DFT results

Within r²SCAN, TaNbSi [Fmmm, no. 69] is found to have an electron-phonon coupling constant λ of 0.357 and an electrons' mean free path at 300 K of 4.846 nm.
Within LDA, TiNiCu [I4mm, no. 107] (remark: doubtful: it includes the strain energy of another functional's geometry) is found to have a formation energy of -0.3 eV/atom.
NaLiCd3O4 [Cm, no. 8] was studied in mBJ, where its theoretical smallest direct gap equals 2.241 eV.
CsBrF2 [R-3m, no. 166] ((0001) plane strained biaxially by +0.75%) was studied in MACE-MPA-0 (machine-learned potential), where its volume equals 25 Å³/atom.
MgZn3Zr4Rh4 [I4mm] was studied in GGA-PBEsol, where its longitudinal speed of sound in a polycrystal equals 5.083 km/s, its transverse speed of sound in a polycrystal equals 2.665 km/s and its elastic Debye temperature equals 349.9 K.
Mg3Zn2O5 [I4/mmm, no. 139] (+5.4% [001]/[100] shear strain) was studied in HSE06+BSE, where its refractive index at 589 nm with excitons equals 1.928.
KRbLaYTe3S [Pm] was studied in LDA (remark: doubtful), where its electron effective mass equals 0.43 m_e.
Within r²SCAN, Na2YSbO4 [P2/m, no. 10] is found to have a hole mass (harmonic mean over directions) of 0.989 m_e.